DFT results

Task: estimate the r2SCAN+rVV10 result for H-adsorbed monolayer MoS2 at a coverage of 5.7 H nm⁻² (1.40 nm² slab cell) (remark: a rebuilt layer, which a real surface needn't reach; from a provisional projection; its electronic state is in doubt).
Answer: ICOHP_avg,after of retained S–Mo back bonds for surface S coordinated by 1 added H -2.62 eV